Calculated properties

formula & symmetry & system & functional & remark & result \\
\hline
HfTiSiGeO8 & #119 & - & GGA-PBE & - & directionally averaged hole effective mass (harmonic mean) 2.280 m_e; shear modulus (VRH average) 92.17 GPa; Young's modulus (Voigt–Reuss–Hill average) 241.1 GPa; elastic stiffness coefficient c11 358.8 GPa; elastic stiffness coefficient c12 93.91 GPa; elastic stiffness coefficient c13 149.8 GPa \\
Sc3GaAl4N8 & #166 & - & GGA-PBE & - & directionally averaged hole effective mass (harmonic mean) 0.437 m_e; energy of mixing ΔE_mix (reference states: ScAlN2 and GaAlN2, both in space group R-3m) 7.532 meV per atom \\
Tl6TaNbSe8 & #215 & - & r²SCAN+rVV10 & - & directionally averaged hole effective mass (harmonic mean) 0.690 m_e \\
Ba2CaPbTi4O12 & I4/mmm & - & LDA+U & doubtful & directionally averaged hole effective mass (harmonic mean) 1.214 m_e \\
Ca8P2SbAsI4 & P-1 & - & GGA-PBE & - & directionally averaged hole effective mass (harmonic mean) 0.623 m_e; energy of mixing ΔE_mix (reference states: Ca4PAsI2 and Ca4PSbI2, both in space group C2/m) 3.359 meV per atom \\
InGaSe2 & P-3m1 & - & LDA & doubtful: the gap is so narrow that the bands may be inverted & directionally averaged hole effective mass (harmonic mean) 0.082 m_e \\
W4SSe7 & #8 & - & r²SCAN+D3(BJ) & - & directionally averaged hole effective mass (harmonic mean) 0.800 m_e \\
Na2CrO4 & Cmcm & - & GGA-PBE & - & directionally averaged hole effective mass (harmonic mean) 3.418 m_e \\
GeAsSe & #52 & 2D slab, number of layers: 1 & PBE+D3(BJ) & doubtful & directionally averaged hole effective mass (harmonic mean) 2.661 m_e \\
1T-HfSe2 & - & 2D slab, 3L & GGA-PBEsol & - & directionally averaged hole effective mass (harmonic mean) 0.175 m_e \\
In4Al2P3As3 & #8 & - & LDA & - & directionally averaged hole effective mass (harmonic mean) 0.132 m_e \\
LaGe2NbO8 & I-4m2 & - & GGA-PBEsol & doubtful & directionally averaged hole effective mass (harmonic mean) 0.835 m_e \\
GeCO4 & Cc & - & rev-vdW-DF2 & doubtful & directionally averaged hole effective mass (harmonic mean) 4.726 m_e \\
YInScAlN4 & #8 & - & GGA-PBE & doubtful & directionally averaged hole effective mass (harmonic mean) 2.102 m_e \\
BiSeI & #62 & - & GLLB-SC & - & directionally averaged hole effective mass (harmonic mean) 1.078 m_e \\
delta-GaSe & P63mc & sheet, 2 layers & GLLB-SC & - & directionally averaged hole effective mass (harmonic mean) 2.071 m_e \\
Al2B2P3N & #187 & - & LDA & - & directionally averaged hole effective mass (harmonic mean) 0.944 m_e; elastic stiffness coefficient c11 285.8 GPa; elastic stiffness coefficient c12 152.2 GPa; elastic stiffness coefficient c13 6.28 GPa; elastic stiffness coefficient c33 17.57 GPa; elastic stiffness coefficient c44 -0.25 GPa \\
In2GaAsP2 & #9 & - & PBE+D3 & - & directionally averaged hole effective mass (harmonic mean) 0.146 m_e \\
MgCdZn2O4 & #6 & - & PBE+D3(BJ) & - & directionally averaged hole effective mass (harmonic mean) 0.559 m_e; maximum phonon frequency at Γ (simulation cell) 551.3 cm⁻¹ \\
WSeTe & P-3m1 & sheet, 3 layers & r²SCAN+D3(BJ) & - & directionally averaged hole effective mass (harmonic mean) 0.741 m_e \\
PbO & #31 & - & PBE+D3(BJ) & - & directionally averaged hole effective mass (harmonic mean) 3.256 m_e \\
BN & P-6m2 & - & GGA-PBEsol & doubtful & directionally averaged hole effective mass (harmonic mean) 0.905 m_e \\
Cs4NaLiSb2Cl12 & #139 & - & PBE+rVV10L & - & directionally averaged hole effective mass (harmonic mean) 0.344 m_e \\
InAlO3 & #12 & - & GGA-PBEsol & doubtful & directionally averaged hole effective mass (harmonic mean) 0.869 m_e \\
SnGe3Si4C8 & #160 & - & AM05 & - & directionally averaged hole effective mass (harmonic mean) 0.446 m_e \\
KNa2Nb3S9 & #156 & - & GGA-PBE & - & directionally averaged hole effective mass (harmonic mean) 0.688 m_e \\
Ga3AlN2P2 & #8 & - & GGA-PBE & - & directionally averaged hole effective mass (harmonic mean) 0.461 m_e \\
ScIn3O6 & #8 & - & LDA & doubtful & directionally averaged hole effective mass (harmonic mean) 1.984 m_e \\
In2SeS & #186 & 2D slab, 2L & r²SCAN & - & directionally averaged hole effective mass (harmonic mean) 3.538 m_e \\
cubic BaTiO3 & #221 & - & r²SCAN & doubtful & directionally averaged hole effective mass (harmonic mean) 1.117 m_e \\
Cd2HfTiO6 & #146 & - & vdW-DF2 & - & directionally averaged hole effective mass (harmonic mean) 1.938 m_e \\
Al4SbAs2P & P-42m & - & GGA-PBE & - & directionally averaged hole effective mass (harmonic mean) 0.220 m_e; shear modulus (VRH average) 37.85 GPa; Young's modulus (Voigt–Reuss–Hill average) 95.07 GPa; maximum phonon frequency at Γ (simulation cell) 383.1 cm⁻¹; energy of mixing ΔE_mix (reference states: Al4Sb3P and Al4As3P, both in space group P-43m) 22.10 meV per atom \\